Relaxed structures from a DFT study of interstitial O near the interface of HfO2/SiO2 on Si0.5Ge0.5(001) strained to Si

They can include metastable forms and reference structures, such as a clean host or a free molecule. Learned potentials proposed many of the starting structures, and made any amorphous part.

A periodic cell (Ge40H4Hf33O131Si82), relaxed in r2SCAN:
290
Lattice="10.8885 0 0 0 10.8885 0 1.0953 -0.3708 38.3968" pbc="T T T"
O 2.83 2.729 -0.002
O 8.294 8.108 0.046
Si 9.444 9.255 0.133
Si 4.016 3.844 0.155
Si 1.952 7.035 0.236
Si 4.018 9.419 0.218
Si 1.578 1.722 0.263
Si 7.195 6.95 0.339
Si 7.468 1.791 0.42
Si 9.101 3.601 0.427
Si 0.185 8.09 1.43
Si 2.815 0.074 1.486
Si 5.629 2.733 1.533
Ge 5.585 8.209 1.522
Si 8.46 0.027 1.562
Si 3.009 5.47 1.571
Ge 0.057 2.782 1.667
Si 8.292 5.394 1.672
Si 4.237 1.364 2.899
Si 9.745 6.773 2.928
Ge 1.521 9.499 2.875
Ge 6.999 9.585 2.935
Ge 1.536 4.178 2.972
Ge 4.301 6.824 3.018
Ge 9.735 1.303 3.096
Ge 6.91 4.073 3.054
Si 5.567 0.008 4.334
Si 2.901 2.726 4.297
Si 2.905 8.207 4.343
Si 8.368 8.153 4.287
Si 8.34 2.718 4.403
Si 0.153 5.475 4.4
Ge 0.239 10.824 4.44
Ge 5.617 5.469 4.485
Ge 6.965 1.342 5.746
Ge 1.556 6.831 5.748
Ge 1.6 1.389 5.793
Ge 4.174 4.075 5.789
Si 9.702 4.079 5.774
Ge 7.049 6.858 5.814
Si 4.253 9.535 5.761
Ge 9.657 9.49 5.779
Si 2.935 -0.002 7.185
Si 8.333 0.007 7.164
Ge 5.608 2.725 7.17
Si 11.043 2.718 7.165
Si 8.379 5.431 7.184
Si 2.886 5.488 7.187
Si 5.596 8.182 7.176
Ge 11.063 8.155 7.199
Si 9.692 1.347 8.547
Ge 4.256 1.369 8.607
Ge 1.532 4.1 8.553
Ge 6.985 4.098 8.594
Si 4.261 6.805 8.574
Ge 9.684 6.797 8.62
Ge 1.555 9.54 8.605
Ge 6.992 9.529 8.572
Ge 5.646 0.012 10.028
Si 10.99 -0.028 9.961
Si 8.349 2.685 9.952
Si 2.936 2.8 9.961
Si 5.584 5.445 9.988
Ge 11.074 5.448 10.037
Si 2.935 8.155 9.986
Si 8.334 8.176 10.005
Ge 1.556 1.358 11.211
Si 4.277 4.105 11.422
Ge 9.608 4.092 11.377
Ge 1.586 6.835 11.444
Ge 6.967 6.793 11.385
Ge 4.275 9.508 11.425
Si 9.662 9.509 11.416
Ge 7.025 1.384 11.46
Ge 11.07 2.68 12.648
Si 2.885 0.084 12.69
Si 5.658 2.771 12.835
Si 8.277 5.429 12.843
Si 2.962 5.47 12.839
Si 11.024 8.181 12.812
Si 8.29 -0.099 12.879
Ge 5.667 8.159 12.906
Ge 9.789 1.247 14.081
Si 4.313 1.326 14.105
Ge 1.557 4.018 14.063
Ge 1.489 9.669 14.081
Si 9.691 6.78 14.168
Ge 7.039 4.019 14.329
Ge 4.194 6.878 14.359
Ge 7.027 9.491 14.493
Si 2.743 2.466 15.384
Si 10.93 5.22 15.384
Si 3.209 8.828 15.541
Si 5.052 10.448 15.503
Si 5.885 5.709 15.658
Si 8.275 7.799 15.781
O 1.92 1.14 15.884
Si 11.288 0.572 15.996
Si 9.364 2.578 16.007
O 9.855 4.139 16.04
O 7.064 6.752 16.098
H 0.817 5.922 16.434
O 3.064 3.308 16.739
O 7.994 2.336 16.842
H 5.292 0.053 16.89
O 10.513 1.743 16.854
O 11.276 10.173 16.983
O 5.149 5.358 17.065
O 2.556 8.626 17.054
O 8.979 8.063 17.253
Si 1.358 9.301 17.942
Si 2.563 3.371 18.282
O 10.027 5.892 18.329
Si 7.787 2.731 18.398
O 6.376 3.51 18.438
O 1.043 3.966 18.393
Si 5.258 4.664 18.511
Si 9.821 7.483 18.53
O 11.285 8.178 18.6
O 9.178 3.477 18.845
O 2.669 1.885 18.893
O 3.752 4.25 18.978
Si 10.483 4.472 18.98
O 2.036 10.212 19.093
O 7.475 1.444 19.294
O 5.877 5.636 19.653
Si 2.096 0.747 19.875
O 9.021 7.745 19.949
O 0.584 1.24 20.23
O 6.674 10.044 20.319
Si 7.546 0.513 20.594
O 10.724 4.714 20.55
O 9.141 0.223 20.786
Si 6.377 5.195 21.139
O 2.97 0.602 21.22
Si 10.401 1.011 21.39
O 7.825 4.534 21.384
Si 9.207 7.983 21.549
Hf 6.003 8.787 21.656
O 5.287 4.148 21.77
O 6.387 6.657 21.864
O 10.38 8.939 21.92
O 7.089 1.191 21.98
O 3.259 5.75 22
O 10.035 2.401 22.224
Hf 9.71 4.449 22.156
O 4.149 8.225 22.218
O 9.324 6.568 22.398
O 7.87 8.564 22.384
O 2.853 3.139 22.514
Si 3.895 4.359 22.53
O 1.553 7.683 22.491
O 11.055 0.268 22.676
Si 3.019 7.176 22.707
O 5.397 10.271 22.914
Hf 3.16 1.029 23.137
O 11.29 4.799 23.473
Hf 0.699 9.224 23.461
O 2.59 9.947 23.624
Hf 7.594 6.632 23.667
Hf 6.587 0.843 23.869
O 4.915 1.957 23.92
O 1.593 1.804 24.072
O 6.477 5.003 24.15
O 3.848 4.596 24.187
Hf 10.44 1.531 24.289
O 8.414 1.98 24.334
O 8.863 4.861 24.278
O 3.355 7.201 24.382
O 5.889 7.614 24.374
Hf 1.85 3.82 24.501
Hf 4.445 9.187 24.46
O 11.469 7.819 24.997
Hf 10.439 6.022 25.062
O 8.744 7.449 25.117
O 10.637 10.593 25.066
O 6.228 10.141 25.226
Hf 7.509 3.601 25.343
Hf 5.048 5.919 25.314
O 3.725 0.332 25.388
O 11.003 3.067 25.589
O 1.389 5.472 25.793
O 6.591 1.665 25.881
Hf 4.552 2.195 26.056
O 2.724 3.001 26.228
O 5.597 4.006 26.262
Hf 2.164 7.309 26.34
O 3.723 8.766 26.363
O 6.711 6.263 26.651
O 3.768 6.016 26.838
O 9.798 5.983 26.936
O 8.61 9.76 26.855
Hf 6.825 -0.254 27.09
Hf 8.308 7.578 27.112
Hf 10.528 10.41 27.119
O 1.462 0.766 27.176
O 8.005 3.748 27.235
O 1.288 9.111 27.199
Hf 3.027 10.466 27.234
O 9.931 1.443 27.361
Hf 0.946 2.705 27.483
O 4.7 0.879 27.683
O 6.502 8.803 27.884
Hf 6.518 4.905 28.219
O 9.982 7.935 28.347
O 1.95 6.892 28.4
O 7.275 1.123 28.522
O 10.399 3.903 28.53
O 2.249 3.78 28.645
Hf 8.885 2.486 28.704
O 4.912 3.655 28.778
Hf 3.386 5.461 28.819
O 8.031 6.162 28.875
Hf 9.963 5.844 29.077
O 5.233 6.375 29.175
O 2.776 9.711 29.195
O 10.626 10.323 29.203
Hf 0.841 8.501 29.306
Hf 5.607 1.87 29.531
O 0.932 1.855 29.672
O 7.305 3.459 29.73
Hf 5.775 8.314 29.714
O 5.42 10.47 29.985
O 3.738 1.495 30.222
O 11.075 6.926 30.442
Hf 2.365 2.956 30.524
O 9.286 1.871 30.6
O 2.916 5.101 30.706
O 7.391 8.187 30.692
Hf 3.617 10.35 30.844
Hf 10.907 0.479 30.911
O 9.542 4.657 31.059
O 4.41 8.455 31.211
O 0.923 9.35 31.215
O 5.856 2.496 31.564
Hf 7.935 3.232 31.719
O 1.954 0.845 31.925
O 1.061 3.677 31.971
Si 10.582 4.491 32.275
Si 7.716 8.39 32.261
O 3.504 3.367 32.396
O 7.081 4.917 32.398
O 9.176 7.829 32.531
Hf 11.168 7.855 32.467
O 9.885 0.081 32.6
O 2.397 7.2 32.583
O 7.465 9.939 32.629
Si 4.836 2.59 32.838
Hf 2.516 5.172 32.78
O 7.807 1.692 32.95
O 11.238 5.799 32.946
O 3.221 9.825 33.02
O 6.504 7.578 33.078
Si 8.41 0.233 33.24
O 4.268 1.105 33.209
Si 2.755 0.462 33.312
O 4.729 5.93 33.262
Hf 4.061 7.938 33.279
O 9.763 3.566 33.37
Si 6.378 5.925 33.412
O 5.442 3.31 34.171
O 11.2 8.708 34.258
O 1.928 0.762 34.628
O 2.442 5.182 34.742
O 7.187 5.826 34.827
O 8.262 0.05 34.864
Si 9.983 3.417 35.033
O 3.421 7.6 35.138
O 11.507 2.863 35.38
O 3.485 2.529 35.647
O 8.783 2.498 35.569
O 9.649 4.901 35.564
O 9.262 7.453 35.567
Si 5.112 2.786 35.697
Si 10.761 8.124 35.689
O 6.191 1.553 35.831
Si 1.956 1.94 35.752
Si 8.496 6.04 35.779
Si 2.446 6.436 35.76
Si 7.804 1.228 35.869
O 11.827 6.964 36.052
O 5.446 3.783 36.947
O 10.819 9.203 36.935
O 1.868 1.238 37.211
O 2.871 5.864 37.224
O 7.893 5.941 37.284
O 8.138 0.766 37.37
H 5.718 9.597 37.371
H 10.672 3.649 37.492
O 3.993 7.928 38.201

A periodic cell (Ge40H4Hf33O131Si82), relaxed in r2SCAN:
290
Lattice="10.8885 0 0 0 10.8885 0 1.0953 -0.3708 38.3968" pbc="T T T"
O 2.845 2.752 0.006
O 8.31 8.13 0.052
Si 9.462 9.274 0.14
Si 4.035 3.863 0.163
Si 1.972 7.057 0.243
Si 4.036 9.441 0.233
Si 1.595 1.742 0.272
Si 7.213 6.97 0.347
Si 7.486 1.811 0.429
Si 9.119 3.622 0.439
Si 0.204 8.111 1.441
Si 2.832 0.097 1.5
Si 5.647 2.754 1.545
Ge 5.603 8.229 1.535
Si 8.479 0.048 1.573
Si 3.028 5.493 1.58
Ge 0.073 2.801 1.68
Si 8.309 5.416 1.683
Si 4.253 1.387 2.915
Si 9.761 6.797 2.941
Ge 1.54 9.522 2.89
Ge 7.017 9.608 2.947
Ge 1.553 4.203 2.983
Ge 4.317 6.846 3.034
Ge 9.751 1.325 3.114
Ge 6.928 4.096 3.068
Si 5.585 0.033 4.349
Si 2.917 2.753 4.311
Si 8.386 8.178 4.301
Si 8.358 2.743 4.423
Si 0.171 5.499 4.414
Si 2.923 8.232 4.361
Ge 0.258 -0.041 4.458
Ge 5.636 5.492 4.503
Ge 1.616 1.42 5.811
Ge 6.979 1.368 5.768
Ge 4.191 4.099 5.807
Si 9.721 4.108 5.796
Ge 1.571 6.857 5.766
Ge 7.068 6.886 5.831
Ge 9.676 9.512 5.797
Si 4.273 9.562 5.781
Si 2.956 0.032 7.201
Si 8.356 0.037 7.179
Ge 5.62 2.75 7.195
Si 11.06 2.745 7.192
Si 2.902 5.514 7.201
Si 8.398 5.464 7.205
Si 5.619 8.211 7.196
Ge 11.076 8.176 7.222
Ge 4.27 1.397 8.643
Si 9.7 1.38 8.574
Ge 1.555 4.129 8.578
Ge 7.002 4.129 8.612
Si 4.276 6.831 8.588
Ge 1.571 9.576 8.612
Ge 7.024 9.559 8.591
Ge 9.701 6.821 8.658
Ge 5.685 0.045 10.045
Si 11.008 0.004 9.973
Si 8.354 2.72 9.981
Si 2.945 2.828 10
Si 5.597 5.472 10.001
Si 2.953 8.192 9.982
Si 8.361 8.219 10.04
Ge 11.087 5.457 10.069
Ge 1.549 1.394 11.248
Ge 9.636 4.087 11.425
Ge 6.975 6.829 11.394
Ge 1.6 6.875 11.436
Ge 4.307 9.537 11.416
Ge 7.046 1.415 11.506
Si 4.295 4.138 11.455
Si 9.691 9.564 11.452
Si 2.932 0.11 12.649
Ge 11.06 2.664 12.73
Si 2.975 5.53 12.839
Si 8.305 5.491 12.821
Si 11.067 8.214 12.81
Si 8.351 -0.021 12.924
Si 5.625 2.771 12.878
Ge 5.677 8.195 12.918
Ge 1.621 9.643 14.047
Ge 1.562 4.093 14.054
Si 4.254 1.333 14.158
Si 9.702 6.842 14.162
Ge 9.75 1.317 14.279
Ge 6.958 4.152 14.313
Ge 4.212 6.903 14.386
Ge 7.042 9.552 14.48
Si 2.675 2.532 15.401
Si 10.873 5.227 15.361
Si 0.56 0.232 15.532
Si 8.666 2.992 15.506
Si 3.268 8.813 15.532
Si 5.061 10.459 15.522
Si 5.855 5.81 15.663
Si 8.281 7.867 15.764
O 1.591 1.431 15.952
O 9.775 4.125 15.955
O 7.073 6.818 16.061
H 0.733 5.886 16.451
O 8.047 2.182 16.792
O 3.181 3.297 16.751
H 5.295 0.055 16.913
O 11.22 10.302 16.935
O 2.496 8.69 17.004
O 5.183 5.487 17.108
O 8.971 8.091 17.248
Si 1.315 9.403 17.882
O 5.953 3.187 18.053
Si 7.422 2.561 18.224
Si 2.676 3.409 18.287
O 10.104 5.945 18.33
O 1.221 4.103 18.365
Si 5.261 4.595 18.437
Si 9.826 7.533 18.52
O 11.254 8.293 18.58
O 9.731 3.284 18.712
O 2.738 1.947 18.944
O 8.348 3.78 18.873
O 3.77 4.361 19.014
Si 10.713 4.601 18.993
O 2.036 10.293 19.023
O 7.283 1.306 19.192
O 6.16 5.301 19.575
Si 2.126 0.783 19.871
O 9.026 7.745 19.943
O 0.62 1.277 20.231
O 6.704 9.96 20.337
Si 7.517 0.475 20.55
O 10.827 4.839 20.57
O 9.137 0.316 20.685
O 2.987 0.587 21.217
Si 6.443 5.106 21.154
Si 10.401 1.049 21.357
Si 9.236 7.988 21.538
O 7.869 4.532 21.611
Hf 6.009 8.74 21.685
O 5.295 4.119 21.769
O 6.376 6.622 21.763
O 7.076 1.166 21.936
O 10.394 8.973 21.876
O 3.272 5.744 22.001
O 10.072 2.438 22.203
Hf 9.808 4.478 22.169
O 4.132 8.223 22.2
O 9.397 6.587 22.4
O 7.89 8.519 22.389
O 2.869 3.133 22.519
Si 3.908 4.354 22.533
O 1.544 7.671 22.496
O 11.011 0.278 22.655
Si 3.014 7.17 22.704
O 5.388 10.27 22.908
Hf 3.184 1.023 23.131
Hf 0.698 9.231 23.447
O 11.349 4.82 23.489
Hf 7.63 6.589 23.608
O 2.586 9.947 23.617
Hf 6.6 0.832 23.845
O 4.939 1.957 23.912
O 1.609 1.792 24.06
O 3.871 4.594 24.188
O 6.502 4.994 24.153
Hf 10.456 1.528 24.278
O 8.43 1.961 24.304
O 8.912 4.843 24.277
O 5.905 7.602 24.292
O 3.363 7.202 24.378
Hf 1.88 3.807 24.518
Hf 4.451 9.186 24.451
O 11.477 7.826 24.994
Hf 10.46 6.027 25.069
O 8.731 7.414 25.096
O 10.66 10.592 25.057
O 6.245 10.133 25.211
Hf 7.538 3.59 25.324
Hf 5.076 5.929 25.303
O 3.744 0.328 25.373
O 11.027 3.062 25.587
O 1.406 5.471 25.812
O 6.617 1.656 25.864
Hf 4.582 2.194 26.05
O 2.75 2.992 26.233
O 5.623 4.004 26.254
Hf 2.183 7.309 26.337
O 3.747 8.765 26.358
O 6.707 6.283 26.65
O 3.791 6.016 26.828
O 8.63 9.754 26.834
O 9.811 5.992 26.938
Hf 6.849 -0.253 27.073
Hf 8.32 7.576 27.098
Hf 10.548 10.408 27.114
O 1.479 0.765 27.172
O 8.024 3.752 27.219
O 1.309 9.112 27.193
Hf 3.046 10.467 27.228
O 9.947 1.441 27.357
Hf 0.962 2.705 27.489
O 4.721 0.878 27.672
O 6.521 8.814 27.882
Hf 6.531 4.906 28.205
O 9.999 7.941 28.343
O 1.978 6.902 28.399
O 7.291 1.125 28.51
O 10.411 3.908 28.525
O 2.264 3.788 28.644
Hf 8.899 2.489 28.697
O 4.931 3.656 28.77
Hf 3.406 5.467 28.815
O 8.043 6.167 28.865
Hf 9.975 5.85 29.077
O 5.251 6.379 29.172
O 2.796 9.72 29.19
O 10.645 10.329 29.197
Hf 0.858 8.505 29.303
Hf 5.625 1.87 29.529
O 0.952 1.862 29.667
O 7.323 3.464 29.722
Hf 5.793 8.319 29.711
O 5.438 10.482 29.987
O 3.754 1.502 30.217
O 11.092 6.931 30.438
Hf 2.384 2.966 30.524
O 9.303 1.877 30.592
O 2.938 5.106 30.704
O 7.408 8.197 30.692
Hf 3.634 10.358 30.842
Hf 10.924 0.486 30.907
O 9.56 4.665 31.058
O 4.429 8.464 31.207
O 0.941 9.357 31.21
O 5.873 2.506 31.561
Hf 7.952 3.241 31.715
O 1.971 0.855 31.923
O 1.079 3.687 31.969
Si 10.6 4.501 32.275
Si 7.736 8.399 32.261
O 3.523 3.375 32.397
O 7.101 4.924 32.401
O 9.196 7.838 32.528
Hf 11.188 7.866 32.468
O 9.905 0.091 32.598
O 2.418 7.209 32.581
O 7.487 9.948 32.633
Si 4.856 2.599 32.839
Hf 2.537 5.181 32.781
O 7.828 1.702 32.945
O 11.258 5.809 32.944
O 3.237 9.835 33.017
O 6.524 7.587 33.078
Si 8.431 0.243 33.242
O 4.287 1.113 33.206
Si 2.773 0.472 33.311
O 4.749 5.94 33.263
Hf 4.081 7.948 33.278
O 9.784 3.578 33.373
Si 6.399 5.934 33.415
O 5.461 3.319 34.172
O 11.218 8.719 34.258
O 1.949 0.774 34.63
O 2.462 5.197 34.743
O 7.208 5.838 34.83
O 8.283 0.066 34.866
Si 10.003 3.431 35.036
O 3.441 7.614 35.136
O 11.527 2.875 35.383
O 3.506 2.541 35.649
O 8.803 2.512 35.57
O 9.668 4.915 35.568
O 9.281 7.467 35.57
Si 5.132 2.799 35.701
Si 10.78 8.138 35.693
O 6.213 1.566 35.834
Si 1.977 1.951 35.757
Si 8.515 6.054 35.785
Si 2.466 6.451 35.763
Si 7.826 1.243 35.874
O 11.847 6.978 36.052
O 10.84 9.216 36.94
O 5.466 3.796 36.952
O 1.888 1.254 37.217
O 2.893 5.887 37.229
O 7.914 5.959 37.291
O 8.16 0.785 37.377
H 5.737 9.621 37.388
H 10.69 3.667 37.502
O 4.01 7.952 38.209

A periodic cell (Ge40H4Hf33O131Si82, charge +1, net moment 1 μB), relaxed in r2SCAN:
290
Lattice="10.8885 0 0 0 10.8885 0 1.0953 -0.3708 38.3968" pbc="T T T"
O 2.833 2.731 0.021
Si 4.019 3.846 0.141
O 8.3 8.107 0.069
Si 9.448 9.256 0.118
Si 1.956 7.031 0.218
Si 4.024 9.422 0.203
Si 1.578 1.723 0.251
Si 7.2 6.946 0.327
Si 7.471 1.79 0.404
Si 9.109 3.604 0.416
Si 0.191 8.091 1.426
Si 2.82 0.074 1.482
Si 5.633 2.735 1.529
Ge 5.591 8.213 1.517
Si 8.461 0.027 1.558
Si 3.008 5.469 1.569
Ge 0.058 2.784 1.666
Si 8.298 5.391 1.671
Si 4.241 1.365 2.89
Si 9.75 6.775 2.918
Ge 1.524 9.5 2.863
Ge 7.001 9.586 2.927
Ge 6.909 4.076 3.045
Ge 1.538 4.178 2.965
Ge 4.3 6.83 3.003
Ge 9.734 1.305 3.086
Si 5.569 0.01 4.333
Si 2.904 2.725 4.298
Si 8.37 8.152 4.286
Si 8.341 2.722 4.41
Si 0.152 5.474 4.398
Si 2.906 8.211 4.351
Ge 0.241 10.825 4.441
Ge 5.615 5.473 4.486
Ge 6.967 1.339 5.741
Ge 1.558 6.826 5.741
Ge 1.601 1.389 5.79
Ge 4.176 4.077 5.783
Si 9.705 4.082 5.773
Ge 7.049 6.859 5.811
Si 4.258 9.539 5.76
Ge 9.662 9.489 5.771
Si 2.936 -0.002 7.19
Si 8.338 0.007 7.171
Ge 5.612 2.726 7.178
Si 11.045 2.717 7.168
Si 8.378 5.43 7.188
Si 2.888 5.488 7.197
Si 5.598 8.184 7.181
Ge 11.066 8.154 7.207
Si 9.696 1.348 8.549
Ge 4.257 1.37 8.606
Ge 1.532 4.097 8.552
Ge 6.989 4.098 8.599
Si 4.265 6.806 8.579
Ge 9.684 6.796 8.618
Ge 1.559 9.539 8.607
Ge 6.997 9.529 8.571
Ge 5.652 0.015 10.037
Si 10.993 -0.028 9.965
Si 8.352 2.684 9.959
Si 2.936 2.8 9.973
Si 5.587 5.446 9.995
Ge 11.073 5.445 10.048
Si 2.938 8.155 9.993
Si 8.336 8.176 10.017
Ge 1.558 1.356 11.215
Si 4.281 4.104 11.428
Ge 9.61 4.087 11.386
Ge 1.587 6.835 11.447
Ge 6.973 6.789 11.392
Ge 4.279 9.508 11.425
Si 9.665 9.511 11.421
Ge 7.033 1.383 11.469
Si 2.892 0.085 12.694
Ge 11.072 2.673 12.661
Si 5.662 2.772 12.842
Si 2.962 5.469 12.846
Si 11.023 8.177 12.817
Si 8.297 -0.1 12.89
Si 8.279 5.426 12.857
Ge 5.67 8.159 12.911
Ge 9.801 1.233 14.1
Si 4.319 1.325 14.106
Ge 1.56 4.016 14.067
Ge 1.497 9.662 14.082
Si 9.694 6.777 14.174
Ge 7.033 4.019 14.347
Ge 4.191 6.884 14.362
Ge 7.029 9.489 14.495
Si 2.748 2.463 15.394
Si 10.933 5.216 15.396
Si 5.054 10.448 15.512
Si 3.211 8.829 15.556
Si 5.874 5.716 15.672
Si 8.278 7.796 15.794
O 1.938 1.121 15.873
Si 11.303 0.573 16.018
Si 9.381 2.568 16.03
O 9.85 4.135 16.029
O 7.062 6.752 16.096
H 0.824 5.915 16.443
O 3.053 3.31 16.742
O 8.01 2.305 16.845
H 5.306 0.056 16.894
O 10.548 1.756 16.867
O 11.283 10.162 16.977
O 5.122 5.385 17.069
O 2.557 8.62 17.059
O 8.982 8.065 17.255
Si 1.359 9.296 17.956
Si 2.558 3.371 18.292
O 10.025 5.89 18.317
Si 7.78 2.733 18.397
O 6.377 3.527 18.374
O 1.04 3.97 18.392
Si 5.254 4.67 18.51
Si 9.819 7.478 18.54
O 11.283 8.173 18.601
O 9.175 3.478 18.828
O 2.666 1.881 18.888
O 3.752 4.248 18.978
Si 10.478 4.475 18.986
O 2.037 10.215 19.093
O 7.439 1.468 19.307
O 5.884 5.629 19.65
Si 2.097 0.749 19.884
O 9.013 7.74 19.947
O 0.586 1.243 20.23
O 6.668 10.048 20.315
Si 7.538 0.517 20.596
O 10.716 4.72 20.551
O 9.138 0.237 20.756
Si 6.377 5.197 21.143
O 2.975 0.603 21.221
Si 10.393 1.015 21.385
O 7.824 4.531 21.377
Si 9.203 7.986 21.55
Hf 5.999 8.795 21.661
O 5.285 4.15 21.766
O 6.389 6.661 21.859
O 10.382 8.94 21.902
O 7.095 1.185 21.989
O 3.257 5.751 21.995
O 10.028 2.404 22.218
Hf 9.704 4.45 22.163
O 4.145 8.226 22.207
O 9.319 6.57 22.396
O 7.869 8.571 22.383
O 2.854 3.138 22.511
Si 3.893 4.361 22.529
O 1.55 7.684 22.484
O 11.036 0.267 22.673
Si 3.016 7.178 22.701
O 5.387 10.278 22.915
Hf 3.163 1.03 23.142
O 11.288 4.801 23.469
Hf 0.694 9.224 23.454
O 2.584 9.948 23.62
Hf 7.59 6.639 23.669
Hf 6.584 0.842 23.877
O 4.915 1.963 23.924
O 1.588 1.803 24.064
O 6.474 5.008 24.145
O 3.845 4.6 24.184
Hf 10.435 1.53 24.287
O 8.411 1.984 24.335
O 8.861 4.862 24.273
O 3.352 7.204 24.376
O 5.885 7.619 24.368
Hf 1.847 3.82 24.498
Hf 4.438 9.189 24.46
O 11.466 7.819 24.99
Hf 10.437 6.022 25.061
O 8.743 7.451 25.116
O 10.634 10.593 25.064
O 6.224 10.141 25.227
Hf 7.506 3.604 25.34
Hf 5.045 5.922 25.31
O 3.721 0.334 25.383
O 11 3.069 25.585
O 1.387 5.472 25.79
O 6.589 1.665 25.885
Hf 4.55 2.199 26.059
O 2.72 3.001 26.224
O 5.594 4.009 26.258
Hf 2.159 7.31 26.335
O 3.719 8.766 26.361
O 6.709 6.263 26.646
O 3.765 6.018 26.835
O 9.794 5.982 26.934
O 8.606 9.76 26.853
Hf 6.822 -0.257 27.091
Hf 8.304 7.578 27.11
Hf 10.524 10.411 27.114
O 1.457 0.767 27.175
O 8.002 3.748 27.233
O 1.283 9.111 27.195
Hf 3.022 10.468 27.23
O 9.928 1.444 27.357
Hf 0.941 2.707 27.477
O 4.695 0.878 27.682
O 6.503 8.797 27.882
Hf 6.513 4.905 28.214
O 9.979 7.932 28.346
O 1.942 6.889 28.396
O 7.273 1.119 28.523
O 10.395 3.902 28.53
O 2.245 3.778 28.643
Hf 8.881 2.485 28.7
O 4.908 3.649 28.771
Hf 3.38 5.461 28.812
O 8.027 6.16 28.874
Hf 9.959 5.843 29.071
O 5.227 6.371 29.172
O 2.772 9.706 29.189
O 10.622 10.322 29.201
Hf 0.837 8.501 29.299
Hf 5.603 1.868 29.525
O 0.929 1.853 29.674
O 7.3 3.457 29.728
Hf 5.775 8.308 29.71
O 5.413 10.461 29.978
O 3.737 1.49 30.226
O 11.069 6.927 30.443
Hf 2.364 2.953 30.518
O 9.28 1.869 30.6
O 2.913 5.101 30.704
O 7.39 8.186 30.692
Hf 3.612 10.344 30.836
Hf 10.903 0.478 30.906
O 9.537 4.653 31.061
O 4.407 8.449 31.21
O 0.926 9.349 31.211
O 5.856 2.489 31.563
Hf 7.932 3.228 31.711
O 1.952 0.843 31.927
O 1.061 3.677 31.969
Si 10.581 4.489 32.272
Si 7.714 8.392 32.26
O 3.504 3.367 32.395
O 7.082 4.913 32.4
O 9.173 7.834 32.54
Hf 11.165 7.852 32.451
O 9.884 0.078 32.601
O 2.394 7.2 32.583
O 7.46 9.941 32.629
Si 4.835 2.588 32.832
Hf 2.514 5.171 32.768
O 11.235 5.798 32.945
O 7.809 1.696 32.961
O 3.224 9.824 33.021
O 6.502 7.578 33.079
Si 8.409 0.232 33.235
O 4.266 1.11 33.225
Si 2.756 0.46 33.308
O 4.728 5.928 33.263
Hf 4.062 7.937 33.267
O 9.769 3.562 33.374
Si 6.377 5.925 33.406
O 5.441 3.311 34.168
O 11.209 8.701 34.255
O 1.93 0.759 34.631
O 2.435 5.177 34.739
O 7.187 5.826 34.827
O 8.264 0.046 34.863
Si 9.985 3.416 35.027
O 3.424 7.599 35.14
O 11.507 2.862 35.392
O 8.79 2.497 35.583
O 9.651 4.897 35.572
O 9.266 7.451 35.578
Si 1.957 1.94 35.744
O 3.487 2.529 35.664
Si 5.113 2.786 35.685
Si 2.447 6.434 35.745
Si 10.767 8.118 35.678
O 6.194 1.558 35.839
Si 8.498 6.037 35.767
Si 7.806 1.228 35.858
O 11.833 6.966 36.071
O 5.445 3.784 36.944
O 10.818 9.203 36.931
O 1.867 1.239 37.212
O 2.877 5.859 37.217
O 7.897 5.939 37.282
O 8.134 0.761 37.368
H 5.72 9.6 37.358
H 10.693 3.668 37.492
O 4.001 7.925 38.209
